{"formula": "monoclinic IrSr2NaO6", "sg": "P2_1/c, no. 14", "xc": "hybrid DFT (HSE06)", "calculated VBM–CBM gap [eV]": 1.21}